Computed values

Task: estimate the PBEsol on HSE06 geometries result for the Al_{C}-Be_{C} associate in cubic diamond (C) (charge +1, spin 1, about C3v symmetry, nucleus: C with 4 C at 1.53 to 1.55 Å, 2.42 Å from the atom with the most spin, mean of 3 alike).
Answer: isotropic ¹³C hyperfine coupling constant 4.95 MHz, dipolar part of the ¹³C hyperfine interaction, (A∥ − A_iso)/2 1.80 MHz and local spin population from Voronoi analysis 0.025 electrons

Q: What does r²SCAN on HSE06 geometries give for Os_{Si} in 4H-SiC (4H polytype, charge +2, spin 1, on the quasi-cubic site of Si, about C3v symmetry, nucleus: C with 1 Os at 1.94 Å and 3 Si at 1.94 Å, 1.94 Å from the atom with the most spin) (remark: in a test radical the isotropic part was over 25% off the all-electron value)?
A: The isotropic ¹³C hyperfine coupling constant is -3.48 MHz and the dipolar part of the ¹³C hyperfine interaction, (A∥ − A_iso)/2 is -2.09 MHz.